r2SCAN with semicore states gives an O atom (bonded to 1 Ga and 2 Zn at 1.82 to 1.92 Å) in amorphous In-Ga-Zn oxide (In:Ga:Zn = 4:2:3) (defect-free, quenched sample 3) (remark: such values missed their lab check; a learned potential made the glass; the sign means little, as η is near 1) a C_Q(¹⁷O) of -4.65 MHz.
LAK on r2SCAN geometries gives an O atom (bonded to 2 In and 1 Zn; to 2 In, 1 Ga and 1 Zn without the defect; 2.52 Å from the defect) at an O vacancy (charge +2; the missing O was bonded to 2 In and 2 Zn; nearest metals Zn at 1.9 Å, Zn at 2.3 Å, In at 2.3 Å, In at 3.0 Å and Zn at 3.3 Å) in low-density amorphous InGaZnO4 (4.75 g/cm³) (remark: such values missed their lab check; a learned potential made the glass; the structure isn't a minimum in HSE06; includes a lasting rearrangement of the glass) a C_Q(¹⁷O) of 5.99 MHz.
r2SCAN meta-GGA gives an O atom (bonded to 3 Ga; 2.07 Å from the defect) at an O vacancy (charge +2; the missing O was bonded to 1 In and 2 Ga; nearest metals Ga at 1.8 Å, In at 2.3 Å, Ga at 2.7 Å, Ga at 2.8 Å and In at 3.2 Å) in amorphous In-Ga oxide (In:Ga = 1:1) (remark: such values missed their lab check; a learned potential made the glass; includes a lasting rearrangement of the glass) a C_Q(¹⁷O) of 5.13 MHz and an asymmetry parameter η of the electric field gradient tensor of 0.69.
LAK on r2SCAN geometries gives an O atom (bonded to 1 In and 3 Zn; 3.02 Å from the defect) at interstitial H (charge -1; as a hydroxyl; nearest metals Zn at 2.5 Å, In at 2.6 Å, In at 2.7 Å, Zn at 2.8 Å and In at 2.8 Å) in a-InZnO (In:Zn = 1:1) (remark: such values missed their lab check; a learned potential made the glass; it may ionize in a larger cell; metals trap two of the electrons, and in HSE06 such forms are almost never as stable as charge +1; includes a lasting rearrangement of the glass; the sign means little, as η is near 1) a C_Q(¹⁷O) of -1.75 MHz.
r2SCAN with semicore states predicts that an O atom (bonded to 1 In and 2 Zn at 1.85 to 2.11 Å) in a-In–Ga–Zn–O with cation ratio In:Ga:Zn = 2:1:2 (pristine, quenched model 4) (remark: such values missed their lab check; a learned potential made the glass) has a C_Q(¹⁷O) of 5.26 MHz.
r2SCAN meta-GGA predicts that an O atom (bonded to 2 In, 1 Ga and 1 Zn; 2.96 Å from the defect) at an O vacancy holding two H (charge +2; as one H on metal and a hydroxyl; the missing O was bonded to 4 In; nearest metals In at 2.0 Å, In at 2.2 Å, In at 2.3 Å, In at 2.5 Å and Ga at 3.5 Å) in amorphous In-Ga-Zn oxide (In:Ga:Zn = 3:1:2) (remark: such values missed their lab check; a learned potential made the glass; includes a lasting rearrangement of the glass) has a C_Q(¹⁷O) of 2.77 MHz and an asymmetry parameter η of the electric field gradient tensor of 0.35.
r2SCAN meta-GGA predicts that an O atom (bonded to 1 In, 1 Ga and 1 Zn; 2.22 Å from the defect) at an O vacancy (charge +2; the missing O was bonded to 3 In and 1 Zn; nearest metals In at 2.1 Å, In at 2.4 Å, Zn at 2.5 Å, In at 2.8 Å and Zn at 3.1 Å) in amorphous In-Ga-Zn oxide (In:Ga:Zn = 2:1:1) (remark: such values missed their lab check; a learned potential made the glass; includes a lasting rearrangement of the glass) has a C_Q(¹⁷O) of 5.08 MHz and an asymmetry parameter η of the electric field gradient tensor of 0.61.
r2SCAN with semicore states predicts that an O atom (bonded to 1 Ga and 3 Zn at 1.87 to 2.47 Å) in amorphous Ga-Zn oxide (Ga:Zn = 1:2) (defect-free, quenched sample 2) (remark: such values missed their lab check; a learned potential made the glass) has a C_Q(¹⁷O) of -3.54 MHz.